| compound | space group | case | theory | remark | result |
|---|---|---|---|---|---|
| BaVS3 | P63/mmc | on the lattice of BaZrS3 | DFT (PBE) | - | average nearest-neighbor distance 2.640 angstrom; mean distance between the vanadium site and the 6 closest atoms 2.435 angstrom |
| tetragonal Ca1 Li4 N2 | I4₁/amd, No. 141 | in the unit cell of Li₄SrN₂ | DFT (PBEsol) | - | average nearest-neighbor distance 2.059 angstrom; mean distance between the calcium site and the 6 closest atoms 2.607 angstrom |
| Se1 Sn1 Te1 | - | 2D sheet, in the unit cell of MoSeTe | DFT (PBEsol) | - | average nearest-neighbor distance 2.951 angstrom; thickness between the outermost atoms 5.002 angstrom; mean distance between the tin site and the 6 closest atoms 3.057 angstrom |
| trigonal ordered Zr₀.₅Ti₀.₅S₂ | P3̄m1, No. 164 | (0001) in-plane biaxial strain of +3%, no out-of-plane cell relaxation | PBE+D3(BJ) | - | average nearest-neighbor distance 2.511 angstrom; smallest first-neighbour distance of zirconium 2.552 angstrom; maximum first-shell bond length around zirconium 2.552 angstrom |
| t-HfO₂ | - | - | DFT (PBE) | doubtful | average nearest-neighbor distance 2.064 angstrom |
| rhombohedral Mo1 N2 Zr1 | R3̄m, No. 166 | (0001) in-plane biaxial strain of +1.5%, no out-of-plane cell relaxation | DFT (PBEsol) | - | average nearest-neighbor distance 2.227 angstrom; smallest first-neighbour distance of molybdenum 2.221 angstrom; maximum first-shell bond length around molybdenum 2.221 angstrom |
| orthorhombic Cu1 S2 Y1 | Pnma, No. 62 | in the unit cell of CuSbS₂ | PBE+D3(BJ) | - | average nearest-neighbor distance 2.375 angstrom; mean distance between the yttrium site and the 3 closest atoms 2.641 angstrom |
| trigonal C1 Pb2 Se1 Te5 | P3m1, No. 156 | in the unit cell of Ge₂SeCTe₅ | rVV10 | - | average nearest-neighbor distance 2.867 angstrom |
| trigonal As5 Ga5 In1 Sb1 | P3m1, No. 156 | (0001) in-plane biaxial strain of +2.4%, no out-of-plane cell relaxation | DFT (r2SCAN) | - | average nearest-neighbor distance 2.516 angstrom; smallest first-neighbour distance of indium 2.614 angstrom; maximum first-shell bond length around indium 2.669 angstrom |
| rhombohedral Cr1 O2 Pd1 | R3̄m, No. 166 | [0001], [11̄00] shear strain component = +3.6% | DFT (PBE) | not the ground state | average nearest-neighbor distance 1.993 angstrom; smallest first-neighbour distance of chromium 1.981 angstrom; maximum first-shell bond length around chromium 1.989 angstrom |
| orthorhombic Si1 Ti1 | Cmmm, No. 65 | [010], [001] shear strain component = +3.38% | DFT (PBEsol) | - | average nearest-neighbor distance 2.616 angstrom; smallest first-neighbour distance of titanium 2.616 angstrom; maximum first-shell bond length around titanium 2.848 angstrom |
| hexagonal Al2 As1 B2 N2 P1 | P6̄m2, No. 187 | [112̄0], [0001] shear strain component = +1.2% | PBE+D3(BJ) | - | average nearest-neighbor distance 1.851 angstrom; smallest first-neighbour distance of arsenic 1.851 angstrom; maximum first-shell bond length around arsenic 1.851 angstrom |
| hcp Rh | P63/mmc | - | DFT (PBE) | - | average nearest-neighbor distance 2.698 angstrom; cell parameter a 2.725 angstrom; unit cell dimension c 4.383 angstrom; mean distance between the rhodium site and the 12 closest atoms 2.711 angstrom |
| trigonal ordered AlTe₀.₂₅Se₀.₂₅S₀.₅ | P3m1, No. 156 | uniaxial [112̄0] strain of +3%, laterally clamped | PBE+D3(BJ) | - | average nearest-neighbor distance 2.444 angstrom; smallest first-neighbour distance of sulfur 2.369 angstrom; maximum first-shell bond length around sulfur 2.393 angstrom |
| tetragonal Ag2 Hf3 La2 O10 | I4/mmm, No. 139 | in the unit cell of La₂Ag₂Ti₃O₁₀ | DFT (LDA) | - | average nearest-neighbor distance 2.010 angstrom; average first-shell bond length around the Hf site 1.955 angstrom |
| hexagonal B2 Ta1 | P6/mmm, No. 191 | in the unit cell of VB₂ | DFT (r2SCAN) | - | average nearest-neighbor distance 1.914 angstrom; mean distance between the tantalum site and the 12 closest atoms 2.291 angstrom |
| In2GaAlO4 | P-31m | -1.5% biaxial strain in the (0001) plane, other dimensions held | DFT (PBE) | - | average nearest-neighbor distance 2.031 angstrom; smallest first-neighbour distance of indium 2.281 angstrom; maximum first-shell bond length around indium 2.284 angstrom |
| trigonal C1 Cr1 Mo1 N1 | P3m1, No. 156 | (0001) in-plane biaxial strain of +2%, no out-of-plane cell relaxation | DFT (PBEsol) | - | average nearest-neighbor distance 1.891 angstrom; smallest first-neighbour distance of chromium 1.834 angstrom; maximum first-shell bond length around chromium 1.911 angstrom |
| monoclinic Al4 As3 Ga2 Sb3 | Cm, No. 8 | [100], [010] shear strain component = +6.75% | DFT (PBEsol) | - | average nearest-neighbor distance 2.500 angstrom; smallest first-neighbour distance of antimony 2.582 angstrom; maximum first-shell bond length around antimony 2.666 angstrom |
| ordered W₀.₅Mo₀.₅S₂ | - | 2D sheet, isotropic in-plane strain of -1% | DFT (PBE) | - | average nearest-neighbor distance 2.408 angstrom; thickness between the outermost atoms 3.155 angstrom; smallest first-neighbour distance of molybdenum 2.408 angstrom; maximum first-shell bond length around molybdenum 2.413 angstrom |
| monoclinic Al1 As1 B2 N2 | Cm, No. 8 | in the unit cell of AlB₂N₂P | rVV10 | - | average nearest-neighbor distance 1.594 angstrom; mean distance between the arsenic site and the 2 closest atoms 1.974 angstrom |
| Cu1 O1 | - | 2D sheet, in-plane uniaxial ε = +2.4%, ⊥ shortest lattice translation | DFT (PBEsol) | - | average nearest-neighbor distance 1.913 angstrom; thickness between the outermost atoms 0.476 angstrom; smallest first-neighbour distance of copper 1.913 angstrom; maximum first-shell bond length around copper 1.969 angstrom; in-plane transverse strain -1.247 % |
| HfVN2 | P-6m2 | on the lattice of HfTaN2 | DFT (PBE) | - | average nearest-neighbor distance 2.218 angstrom; mean distance between the vanadium site and the 6 closest atoms 2.189 angstrom |
| rhombohedral Co1 Fe4 | R3̄m, No. 166 | (0001) in-plane biaxial strain of -3.6%, no out-of-plane cell relaxation | DFT (PBEsol) | doubtful | average nearest-neighbor distance 2.318 angstrom; smallest first-neighbour distance of iron 2.318 angstrom; maximum first-shell bond length around iron 2.390 angstrom |
| beta-SnS | Cmcm | -1.5% biaxial strain in the (100) plane, other dimensions held | DFT (PBEsol) | - | average nearest-neighbor distance 2.588 angstrom; smallest first-neighbour distance of tin 2.588 angstrom; maximum first-shell bond length around tin 2.844 angstrom |
| zinc-blende Si₀.₅Ge₀.₅ | - | [110], [001] shear strain component = +5.4% | DFT (r2SCAN) | - | average nearest-neighbor distance 2.371 angstrom; smallest first-neighbour distance of germanium 2.371 angstrom; maximum first-shell bond length around germanium 2.434 angstrom |
| rhombohedral Ag3 As1 Se3 | R3c, No. 161 | (0001) in-plane biaxial strain of +2.25%, no out-of-plane cell relaxation | DFT (PBEsol) | - | average nearest-neighbor distance 2.504 angstrom; smallest first-neighbour distance of arsenic 2.459 angstrom; maximum first-shell bond length around arsenic 2.459 angstrom |
| orthorhombic Ge1 Si1 V1 Zr1 | Pmm2, No. 25 | (001) in-plane biaxial strain of +2.4%, no out-of-plane cell relaxation | DFT (PBEsol) | - | average nearest-neighbor distance 2.682 angstrom; maximum first-shell bond length around germanium 2.891 angstrom |
| rhombohedral Cr1 O3 V1 | R3c, No. 161 | [11̄00], [112̄0] shear strain component = +4.5% | DFT (PBE) | - | average nearest-neighbor distance 1.959 angstrom; smallest first-neighbour distance of chromium 1.960 angstrom; maximum first-shell bond length around chromium 2.049 angstrom |
| orthorhombic Al1 Nb1 Te4 | I222, No. 23 | [010], [001] shear strain component = +6.75% | rev-vdW-DF2 | - | average nearest-neighbor distance 2.637 angstrom; smallest first-neighbour distance of niobium 2.630 angstrom; maximum first-shell bond length around niobium 2.638 angstrom |
| ordered InTe₀.₅Se₀.₅ | - | 2D sheet, isotropic in-plane strain of +1% | DFT (r2SCAN) | - | average nearest-neighbor distance 2.746 angstrom; thickness between the outermost atoms 3.904 angstrom; smallest first-neighbour distance of tellurium 2.849 angstrom; maximum first-shell bond length around tellurium 2.903 angstrom |
| orthorhombic Mg1 O3 Zn2 | Imm2, No. 44 | [001], [100] shear strain component = +1.8% | DFT (PBE) | - | average nearest-neighbor distance 1.989 angstrom; smallest first-neighbour distance of oxygen 1.977 angstrom; maximum first-shell bond length around oxygen 2.013 angstrom |